First-principles data

Within r²SCAN, Al2 Ce1 Pd5 (I4/mmm, No. 139) is found to have a crystallographic density D$_{x}$ of 9.30 g/cm³, an energy relative to competing phases of -12 meV per atom, a cohesive energy of 4.85 eV atom⁻¹ and a D(E$_{F}$) of 0.54 per eV per atom.